Calculations on Al₂NP (R3m) (-4.5% biaxial strain parallel to (0001)) with rSCAN yield an energy relative to the unstrained structure of 50.24 meV/atom and a mean in-plane stress σ∥ (positive = tensile) of -12.38 GPa.

Calculations on WLuN₃ (Pm) with rev-vdW-DF2 yield a formation energy per atom of -1.21 eV per atom.

With PET-OMat-S (machine-learned potential), we obtain for PtAl₃Mo₄ (Cmm2) a formation energy per atom of -0.23 eV per atom.

With MACE-MPA-0 (machine-learned potential), we obtain for GaNbTiHf (P4mm) a bulk modulus K of 128 GPa.

With r2SCAN+D3(BJ), we obtain for C₃ClN (P2₁/m) a lowest ω_opt(Γ) (< 0 if imaginary) of 49.00 cm^-1.

With DD-r2SCANH, we obtain for InAlK₂Te₄ (I4̄2m) a calculated E_gap of 2.53 eV.

Calculations on defect chalcopyrite Ga₂MgSe₄ with MS1 yield a hole effective mass (harmonic mean over directions) of 0.912 m_0.

Calculations on NbPd2 (Immm) (-3% biaxial strain in the (100) plane, other dimensions held) with HSE06 (remark: without LO-TO splitting) yield a highest optical phonon frequency at Γ of 233 cm^-1.

Calculations on GaIn₅N₆ (C222) with HSE06 yield a calculated E_gap of 0.79 eV.

Calculations on AlCuPt₂ (P4/mmm) with r2SCAN yield a calculated E_gap of 0.00 eV.

Calculations on AlSc₃N₄ (C2/m) (+1.5% biaxial strain parallel to (001)) with PBEsol on HSE06 bands + SOC yield a direction-averaged μe at 300 K of 502.5 cm²/(V s), an electron mobility (strain-plane average, 300 K) of 634.0 cm²/(V s), an electron mobility perpendicular to the strained plane at 300 K of 239.6 cm²/(V s), a directionally averaged hole mobility at 300 K of 293.7 cm²/(V s), a 300 K average hole mobility in the plane of the applied strain of 220.8 cm²/(V s) and a μh,⊥ (⊥ to strained plane, T = 300 K) of 439.4 cm²/(V s).

Calculations on Fr2CdTe2 (Ibam) (on the lattice of Fr2ZnTe2) with PBEsol yield a lowest ω_opt(Γ) (< 0 if imaginary) of 31.85 cm^-1, a mean electronic dielectric constant ε∞ of 5.351 and an isotropically averaged refractive index n(λ → ∞) of 2.313.

With PBEsol, we obtain for Cu₂Rh₃Ca₂B₄ (Fmmm) a DOS near EF (about ±0.4 eV) of 0.366 states/eV per atom, a G_VRH of 64.18 GPa, a Hill-averaged Young's modulus of 167.9 GPa, a Poisson's ratio (Voigt–Reuss–Hill average) of 0.308, a longitudinal wave speed cL in a polycrystal of 5.976 km/s and an isotropic aggregate VS of 3.146 km/s.

With r2SCAN+rVV10, we obtain for AlIn₅As₃P₃ (P3m1) a me* of 0.06 m_0.

With PBEsol, we obtain for Ag₂CaBaP₂ (P3̄m1) a lowest ω_opt(Γ) (< 0 if imaginary) of 69.64 cm^-1.

With r2SCAN+D3(BJ)-ATM, we obtain for ZnMgCdS₃ (Cc) a mean electronic dielectric constant ε∞ of 4.820 and an isotropically averaged refractive index n(λ → ∞) of 2.196.

With PET-OMat-S (machine-learned potential), we obtain for Ga₂InP₃ (I4̄m2) ((001)-plane biaxial strain: +2.4%, cell clamped out of plane) an energy relative to the unstrained structure of 11.86 meV/atom and a mean in-plane stress σ∥ (positive = tensile) of 3.334 GPa.

With r2SCAN, we obtain for LaMg₃ (I4/mmm) a theoretical density of 3.224 g cm⁻³, an average nearest-neighbor distance ⟨dNN⟩ of 3.240 angstrom, a length of lattice vector a of 5.122 angstrom, a lattice parameter c of 16.64 angstrom and a mean distance between the lanthanum site and the 14 closest atoms of 3.519 angstrom.

With r2SCAN+D3(BJ), we obtain for Na₂FrAsS₄ (I4̄2m) a formation energy per atom of -1.01 eV per atom.

Calculations on Sc2PAs (R-3m) with r2SCAN yield a DOS near EF (about ±0.2 eV) of 0.110 states/eV per atom, a G_VRH of 64.81 GPa, a Hill-averaged Young's modulus of 158.9 GPa, a single-crystal elastic constant C11 of 178.3 GPa, a single-crystal elastic constant C12 of 49.93 GPa and a single-crystal elastic constant C13 of 61.80 GPa.

With r2SCAN, we obtain for Ni6Cu2C (Fm-3m) a volume per atom of 10.2 A^3/atom.

Calculations on CaCuGa3 (F222) with HSE06 yield a volume per atom of 18.8 A^3/atom.

Calculations on Te₂Se (P6₃mc) (+2% [11̄00] uniaxial strain) with DSH yield a calculated E_gap of 0.61 eV.

Calculations on CuNa₂PS₄ (I4̄2m) with PBEsol (remark: without LO-TO splitting) yield a highest optical phonon frequency at Γ of 517 cm^-1.

With PBEsol, we obtain for CaSrBa₂O₄ (P2/m) (+5.4% shear deformation between [100] and [010]) a mean electronic dielectric constant ε∞ of 4.183 and an isotropically averaged refractive index n(λ → ∞) of 2.045.

With DD-RSH-CAM, we obtain for CsKLi2Se2 (P4mm) a calculated Eg^dir of 3.941 eV.

With PBEsol, we obtain for CoCrTa₂ (Fm3̄m) (in the unit cell of Ta₂CrRu) (remark: without LO-TO splitting) a highest optical phonon frequency at Γ of 246 cm^-1.

With PBEsol, we obtain for AlGa₆P₃As₄ (R3m) a hole effective mass (harmonic mean over directions) of 0.166 m_0, a G_VRH of 46.27 GPa, a Hill-averaged Young's modulus of 115.3 GPa, a single-crystal elastic constant C11 of 145.5 GPa and a single-crystal elastic constant C12 of 44.98 GPa.

Calculations on YZrIr2Al (I-4m2) with HSE06 yield a volume per atom of 19.8 A^3/atom.

Calculations on HgLiN (R3m) with PET-OMat-S (machine-learned potential) yield a volume per atom of 16.0 A^3/atom.

With BEEF-vdW, we obtain for Pb2SnSSe2 (P-3m1) a bulk modulus K of 46 GPa.

With HSE06, we obtain for B3Al2As4Sb (R3m) a volume per atom of 18.1 A^3/atom.